{"compound": "gaseous MnMe", "system": "name: methylmanganese", "method": "B2GP-PLYP-D3(BJ)//ωB97X-D3(BJ)", "remark": "a ground state's spin is unsure", "first vertical ionization energy [eV]": 6.67}